DFT results

1. the gas-phase dissociative electron attachment e⁻ + AlClBr2 → AlClBr⁻ + Br: CCSD(T)//ωB97X-D3(BJ) (remark: not checked against measurements) thermochemical threshold Eth(0 K) 1.79 eV
2. electron-induced dipolar dissociation of gaseous SbHF2 into H⁻ and SbF2⁺: PBE0-D3(BJ)//ωB97X-D3(BJ) (remark: not checked against measurements) thermochemical threshold Eth(0 K) 10.71 eV
3. gas-phase dissociative electron attachment e⁻ + CuCp(N2) → CuCp⁻ + N2: ωB97M-V//ωB97X-D3(BJ) (remark: not checked against measurements; a structure keeps a stray imaginary mode) thermochemical threshold Eth(0 K) 0.21 eV
4. the gas-phase dissociative electron attachment e⁻ + GeMe3(NC4H8) → GeMe3⁻ + NC4H8, ligand: pyrrolidino: r²SCAN-D4//ωB97X-D3(BJ) (remark: not checked against measurements) thermochemical threshold Eth(0 K) 1.78 eV
5. gas-phase dissociative electron attachment e⁻ + SnMe3(NHtBu) → SnMe3⁻ + NHtBu: ωB97M-V//ωB97X-D3(BJ) (remark: not checked against measurements) thermochemical threshold Eth(0 K) 1.52 eV
6. gas-phase dissociative ionization e⁻ + SiF(NMe2)2 → SiF(NMe2)⁺ + NMe2 + 2 e⁻: r²SCAN-D4//ωB97X-D3(BJ) (remark: not checked against measurements) thermochemical threshold Eth(0 K) 10.54 eV
7. gas-phase dissociative electron attachment e⁻ + InMe(nPr) → InMe⁻ + nPr: B2GP-PLYP-D3(BJ)//ωB97X-D3(BJ) (remark: not checked against measurements) thermochemical threshold Eth(0 K) 0.75 eV
8. dissociative electron attachment to gas-phase Ge(NCO)4 forming NCO⁻ and Ge(NCO)3: ωB97M-V//ωB97X-D3(BJ) (remark: not checked against measurements) thermochemical threshold Eth(0 K) 0.61 eV
9. gas-phase dissociative electron attachment e⁻ + GeHMe → GeH + CH3⁻: B2GP-PLYP-D3(BJ)//ωB97X-D3(BJ) (remark: not checked against measurements) thermochemical threshold Eth(0 K) 2.69 eV
10. the gas-phase dissociative ionization e⁻ + InH2(SMe) → InH(SMe) + H⁺ + 2 e⁻: CCSD(T)//ωB97X-D3(BJ) (remark: not checked against measurements) thermochemical threshold Eth(0 K) 16.59 eV
11. gas-phase dissociative ionization e⁻ + InMe(dmp) → InMe + dmp⁺ (rearranged) + 2 e⁻, dmp: 3-dimethylaminopropyl: B2GP-PLYP-D3(BJ)//ωB97X-D3(BJ) (remark: not checked against measurements) thermochemical threshold Eth(0 K) 6.42 eV
12. dissociative ionization of gas-phase C2F5Cl by electron impact to give C2F5⁺ + Cl + 2e⁻, parent molecule: chloropentafluoroethane: PBE0-D3(BJ)//ωB97X-D3(BJ) thermochemical threshold Eth(0 K) 12.81 eV
13. gas-phase DEA reaction SeF2 + e⁻ → SeF + F⁻: CCSD(T)//ωB97X-D3(BJ) (remark: not checked against measurements) thermochemical threshold Eth(0 K) 0.23 eV
14. the gas-phase dissociative electron attachment e⁻ + Mg(O2CH)2 → Mg(O2CH)⁻ + O2CH: PBE0-D3(BJ)//ωB97X-D3(BJ) (remark: not checked against measurements) thermochemical threshold Eth(0 K) 4.37 eV
15. electron-attachment-induced OH loss from gas-phase GaF(OH)2 giving GaF(OH)⁻: PBE0-D3(BJ)//ωB97X-D3(BJ) (remark: not checked against measurements) thermochemical threshold Eth(0 K) 1.74 eV
16. the gas-phase ion-pair formation e⁻ + FeCl(CO) → FeCl⁻ + CO⁺ + e⁻: CCSD(T)//ωB97X-D3(BJ) (remark: not checked against measurements) thermochemical threshold Eth(0 K) 13.92 eV